BiLi₂SbTe₄ (space group P2/m) / DFT-LDA (remark: doubtful) / mean electronic dielectric constant ε∞: 18.08 / n_avg (long-wavelength limit, mean over directions): 4.252